[r2SCAN+rVV10] a-SiO₂ with a surface OH coverage of 4.1 per nm², reaction O-H* + HfCpCl3 → O-Hf(C5H5)Cl2* + HCl (HfCpCl3 = trichloro(cyclopentadienyl)hafnium), 1.45 nm² supercell (remark: one patch of a glass that a learned potential made; the slab has a lower form): transition-state Bader charge of the reacting O atom = -1.49 e, transition-state Bader charge of the reacting H atom = 0.47 e, transition-state Bader charge of the reacting Hf atom = 2.41 e, transition-state Bader charge of the reacting Cl atom = -0.52 e